First-principles data

HSE12 run on Nb6Mo5Rh in Immm, (001)-oriented surface, slab thickness = 13.5 Å finished: D(E) averaged from about 0.2 eV below to about 0.2 eV above EF = 0.530 states/eV per atom